{"formula": "low-density amorphous InGaZnO4 (4.75 g/cm³)", "case": "Zn atom (bonded to 4 O; 3.73 Å from the defect) at an O vacancy holding one H (charge +1; as H on metal; the missing O was bonded to 1 In, 1 Ga and 1 Zn; nearest metals Zn at 1.8 Å, Ga at 2.2 Å, In at 2.2 Å, Ga at 3.2 Å and Zn at 3.7 Å)", "xc": "LAK on r²SCAN geometries", "remark": "such values missed their lab check; a learned potential made the glass", "quadrupole coupling C_Q of ⁶⁷Zn [MHz]": -18.0}
{"formula": "SiO2", "case": "PKA on the O sublattice, α-quartz structure, bonded to 2 Si, 180-atom cell at 0 K, kicked along [1 -0.75 -0.25 0.2], 66° from pointing at a bonded neighbour, on a line that passes 1.4 Å from the O atom 3.0 Å ahead, one trajectory after a recoil of 17.2 eV", "xc": "r²SCAN", "remark": "not checked against measurements; may be off, as a trajectory didn't conserve energy well", "potential energy over the perfect crystal's (at the trajectory's highest frame) [eV]": 13.97}